1. cesium yttrium bismuth telluride CsY₄Bi₃Te₂ in R3̄m: r2SCAN+rVV10 rigidity modulus 27 GPa, Young modulus 67 GPa
2. Mg2Sn3Se8 in P4332: r2SCAN+rVV10 magnetic moment 0.00 μB/atom